First-principles data

r2SCAN gives La3BeSbS7 in P6_3 (T/K = 600) a frequency below which heat is carried (50%) of 33 cm-1 and a frequency below which heat is carried (90%) of 94 cm-1. r2SCAN+rVV10 gives ordered Ba0.75Ca0.25Se in Cmmm a mean phonon frequency (Ba) of 91 cm-1, a mean phonon frequency (Ca) of 139 cm-1 and a mean phonon frequency (Se) of 112 cm-1. r2SCAN+rVV10 and r2SCAN gives MgHg2Te3 in Cc an elastic constant (C44) of 11.2 GPa, an elastic constant (C55) of 11.3 GPa, an elastic constant (C66) of 15.0 GPa, an elastic constant (C15) of 5.1 GPa, an elastic constant (C25) of -5.5 GPa and an elastic constant (C35) of -0.3 GPa. r2SCAN + spin-orbit coupling predicts that pyrite PtN2 has a undoped Seebeck coefficient with scattering by density of states (900 K) of 804 μV/K. HSE06 + spin-orbit coupling gives InSbTe2 in R3m a undoped carriers of each sign (300 K) of 2.4e+19 per cm³, a undoped carriers of each sign (600 K) of 4.1e+19 per cm³ and a undoped carriers of each sign (900 K) of 7.1e+19 per cm³. r2SCAN+rVV10 predicts that Ba2Ca2P2O in I4/mmm has a nearest neighbours (Ca–O) of 2.31 Å, a nearest neighbours (Ba–O) of 2.83 Å and a nearest neighbours (Ca–P) of 3.10 Å. r2SCAN gives CdGaON in Pca2_1 (remark: signs depend on the cell's orientation) an electrons' part of the Pockels coefficient (r33) of 3.82 pm/V, an electrons' part of the Pockels coefficient (r13) of 0.29 pm/V, an electrons' part of the Pockels coefficient (r42) of 1.12 pm/V, an electrons' part of the Pockels coefficient (r51) of 0.29 pm/V and an electrons' part of the Pockels coefficient (r23) of 1.13 pm/V. r2SCAN predicts that CsDyMo2O8 in P2/c has a vibrational free energy (50 K) of 66 meV/atom, a vibrational free energy (100 K) of 62 meV/atom, a vibrational free energy (200 K) of 49 meV/atom, a vibrational free energy (298 K) of 27 meV/atom, a vibrational free energy (600 K) of -75 meV/atom and a vibrational free energy (1000 K) of -265 meV/atom. r2SCAN gives A-type Y2O3 in P-3m1 (at 600 K) a frequency below which heat is carried (50%) of 94 cm-1 and a frequency below which heat is carried (90%) of 386 cm-1. r2SCAN + spin-orbit coupling gives Sr2BiInO6 in P2_1/c a undoped Seebeck coefficient (900 K) of -712 μV/K. r2SCAN gives Ti2Ge3Si in C2221 a highest mode slope of 4.5 cm-1/GPa, a highest mode Gruneisen parameter of 1.58, a least Gruneisen parameter of modes from 50 cm-1 of 0.6 and a bulk modulus of 126 GPa. r2SCAN predicts that CuAlTeSe in Cc has a vibrational free energy (50 K) of 31 meV/atom, a vibrational free energy (100 K) of 26 meV/atom, a vibrational free energy (200 K) of 5 meV/atom, a vibrational free energy (298 K) of -26 meV/atom, a vibrational free energy (600 K) of -166 meV/atom and a vibrational free energy (1000 K) of -410 meV/atom.